Q: What does r²SCAN give for a Zn atom (bonded to 4 O; 3.50 Å from the defect) at an O vacancy (charge +2; the missing O was bonded to 2 In and 2 Zn; nearest metals Zn at 2.3 Å, Zn at 2.4 Å, In at 2.4 Å, In at 2.7 Å and Zn at 2.9 Å) in amorphous indium-zinc oxide (1:5 In:Zn) (remark: not checked against measurements; a learned potential made the glass; without the cell's charged background, about 0.2 eV higher per unit of positive charge; with the core hole its sign may differ)?
A: The initial-state Zn 1s binding-energy shift (relative to its element's mean in the defect-free film) is 0.11 eV and the initial-state Zn 1s binding-energy shift (relative to the same atom without the defect) is 0.17 eV.